compound  case  method  interatomic distance d(Te-Cl) [Å]  interatomic distance d(Te-N) [Å]  angle Cl-Te-N [deg]
gaseous TeCl(NEtMe)⁻  doublet, anion of: chloro(ethylmethylamido)tellurium  ωB97X-D3(BJ)  2.798  2.066  168